Formula  Symmetry  System  Method  Remark  Result
the gas-phase dissociation ZnF(NH2)⁻ → ZnF + NH2⁻  -  -  ωB97M-V//ωB97X-D3(BJ)  not checked against measurements  energy change on dissociation at 0 K 3.09 eV
gaseous AlCl(PH3)  -  name: chloro(phosphine)aluminium  ωB97X-D3(BJ)  -  Hirshfeld charge on Al 0.18 e; Hirshfeld charge on Cl -0.27 e; q_Hirshfeld(PH3) 0.10 e
the gas-phase ion-pair formation e⁻ + Si(tBu)Cl2 → SiCl2⁻ + tBu⁺ + e⁻  -  -  ωB97M-V//ωB97X-D3(BJ)  not checked against measurements  thermochemical onset at 0 K 7.09 eV
diamond cubic Si  Fd-3m  interstitial Mn, charge +2, spin 5/2, about Td symmetry, nucleus: Si with 4 Si at 2.36 to 2.43 Å and 1 Mn at 2.77 Å, 2.77 Å from the atom with the most spin, mean of 6 alike  DFT-HSE06  the isotropic part lacks core polarization  weakest principal silicon-29 hyperfine coupling -2.23 MHz; intermediate-magnitude principal value of the ²⁹Si hyperfine tensor -2.95 MHz; largest-magnitude principal value of the ²⁹Si hyperfine tensor -5.90 MHz
Ca-Sn co-doped wurtzite AlN with 12.5% Ca and 12.5% Sn on the cation sites  -  unstressed single-domain crystal, disorder represented by a single Al₃₆Ca₆Sn₆N₄₈ quasirandom cell  r2SCAN+rVV10  this method missed its lab check  d33 7.7 pm/V; d31 -3.3 pm/V; d15 -4.0 pm/V; d33,f (clamped film, along c) 5.30 pm/V
aniline adsorbed on fluorinated wurtzite ZnO(10-10), with 11.9 F per nm²  -  0.75 intact molecules per nm²  RPBE-D3//r2SCAN+rVV10  not checked against measurements; the surface is metastable, as it has a lower form; a bond of the surface opens  adsorption energy, negative when adsorption is favourable -1.25 eV
NbOI₂-type NbOCl₂ monolayer  -  at +4% strain along the metal-oxygen chain axis with the other axis held, relaxed from a polar start  PBEsol with spin-orbit coupling  not checked against measurements  calculated E_g 1.11 eV
beta-Si₃N₄  P6₃/m, No. 176  silicon vacancy defect (Vac_Si), charge -1, spin 1/2, about C1 symmetry, nucleus: Si with 4 N at 1.69 to 1.75 Å, 1.69 Å from the atom with the most spin  r2SCAN on HSE06 geometries  -  atomic spin population (Voronoi partitioning) -0.004 electrons